Computed values

We ran HISS on Ni2BiSbO8 (Imm2) (remark: doubtful: it includes the strain energy of another functional's geometry) and found that its mixing enthalpy with respect to I41md NiBiO4 and I41md NiSbO4 is 4.875 meV/atom.